Calculated properties

r²SCAN+rVV10 predicts that one NH3 molecule in a-GeS2 (at rest in the deepest energy well of a single cell, centered 2.07 Å from the closest atom of the undisturbed matrix, with a closest contact of 1.98 Å between N and Ge) (remark: a learned potential made the glass; bonds of the glass change) has a harmonic wavenumber of the guest with the glass held still (7th highest mode) of 870 cm-1, a harmonic wavenumber of the guest with the glass held still (8th highest mode) of 840 cm-1, a harmonic wavenumber of the guest with the glass held still (9th highest mode) of 430 cm-1, a harmonic wavenumber of the guest with the glass held still (10th highest mode) of 310 cm-1, a harmonic wavenumber of the guest with the glass held still (11th highest mode) of 260 cm-1 and a harmonic wavenumber of the guest with the glass held still (12th highest mode) of 190 cm-1. HSE06 ΔSCF on r²SCAN geometries predicts that an O atom (neighbours Ga at 1.84 Å (which has 4 O), Ga at 1.89 Å (5 O), Ga at 1.97 Å (5 O); H at 2.25 Å; 2.24 Å from the defect) at interstitial H (charge -1; as H on metal; nearest metals Ga at 1.5 Å, Ga at 2.4 Å, Ga at 3.1 Å, Ga at 3.2 Å and Ga at 3.3 Å) in amorphous Ga2O3 (remark: not checked against measurements; a learned potential made the glass; usually not the lowest form at this charge; without the cell's charged background, about 0.2 eV higher per unit of positive charge) has a core-level O 1s binding-energy shift (relative to its element's mean in the defect-free film) of -0.61 eV.